DFT results

formula; space group; system; method; remark; result
TaN (tantalum nitride); P63/mmc; lattice fixed to that of MoN; DFT-LDA; -; density of states within about 0.2 eV of the Fermi level 0.272 states/eV per atom
RuNiAl2; P4/mmm; -; GGA-PBE; -; "lattice constant a 3.002 Å; lattice constant c 5.727 Å; density 6.877 g/cm³; mean distance to the nearest neighbour 2.560 Å; shortest distance from Al to its first shell of neighbours 2.559 Å; longest distance from Al to its first shell of neighbours 3.002 Å"
ZrCu2Ag; Fm-3m; -; SCAN; -; volume 15.3 Å³ per atom
Cu2CdSnO4; P-3m1; under biaxial strain of +1.5% in the (0001) plane, other dimensions fixed; GGA-PBEsol; -; "spin polarisation near the Fermi level -38.61 %; largest spin moment on one atom 0.182 μB; energy relative to the unstrained cell 3.260 meV/atom; mean in-plane stress, positive in tension 2.657 GPa"
cubic cesium hexafluoroaluminate; Fm-3m; uniaxial strain ε = +2% along [111]; GGA-PBEsol; without LO-TO splitting; highest zone-center phonon frequency 547 cm⁻¹
Ruddlesden-Popper Sr3Mo2O7; I4/mmm; -2% isotropic strain within the (001) plane; RPBE; -; "density of states within about 0.4 eV of the Fermi level 0.388 states/eV per atom; mean in-plane stress, positive in tension -5.880 GPa"
PbCd4S4Se; I-4m2; +1.5% isotropic strain within the (100) plane; DFT-LDA; -; "energy relative to the unstrained cell 2.774 meV/atom; mean in-plane stress, positive in tension 1.220 GPa"
Al2Ga2P3As; Pm; uniaxial strain ε = +0.8% along [100]; DFT-LDA; -; volume 20.7 Å³ per atom
CdZnTe2; R3m; -3.6% biaxial strain in the (0001) plane; GGA-PBE; -; volume 31.3 Å³ per atom
α-PbO2-type magnesium hydride; -; -1% isotropic strain within the (001) plane; GGA-PBE; -; computed band gap 3.54 eV
TaWSe4; -; 2D sheet; PW91; -; work function 5.30 eV
BC2O; P2221; lattice fixed to that of BC2N; TPSS; -; computed band gap 0.00 eV